DFT results

- polar orthorhombic (Pca21) HfO2 with Ba on 3.12% of the cation sites and compensating vacancies on 1.56% of the O sites, (111) film at +1% biaxial strain, one quasi-random Hf31BaO63 cell: r2SCAN+rVV10 Q_Bader(Ba), mean 1.53 e, Q_Bader(Hf), mean 2.73 e, Q_Bader(O), mean -1.37 e
- barium-doped tetragonal Hf0.5Zr0.5O2 (space group P42/nmc) with Ba on 3.12% of its cation sites and compensating vacancies on 1.56% of its O sites, clamped to the polar phase's (111) plane at -2% biaxial strain, in its own lowest orientation, one quasi-random Zr16Hf15BaO63 cell: r2SCAN+rVV10 (remark: the tetragonal cell is distorted, and is tetragonal only on average) Q_Bader(Ba), mean 1.53 e, Q_Bader(Hf), mean 2.72 e, Q_Bader(Zr), mean 2.69 e, Q_Bader(O), mean -1.36 e
- barium-doped ZrO2, monoclinic P21/c polymorph, 3.12% cation-site substitution, 1.56% of O sites vacant as compensation, clamped to the polar phase's (001) plane at -1% biaxial strain, in its own lowest orientation, one quasi-random Zr31BaO63 cell: r2SCAN+rVV10 Q_Bader(Ba), mean 1.53 e, Q_Bader(Zr), mean 2.67 e, Q_Bader(O), mean -1.34 e